PBEsol run on SnS [P63/mmc] finished: theoretical VBM–CBM gap = 0.0 eV [experimental value: SnS (orthorhombic, Pnma): band gap = 1.08 eV]
PBE+D3 run on LaZn2 [P6/mmm], +1.5% shear deformation between [1-100] and [0001] finished: theoretical VBM–CBM gap = 0.0 eV